Simulation summary

| crystal | symmetry | functional | remark | result |
|---|---|---|---|---|
| MnNb2Rh3 | P4/mmm | LDA | not the ground state | density of states within about 0.2 eV of the Fermi level 0.938 states/eV per atom; spin polarisation near the Fermi level 13.84 %; largest spin moment on one atom 3.525 μB |
| AlInNi8Sc2 | Immm | MACE-MPA-0 (machine-learned potential) | - | bulk modulus 131 GPa |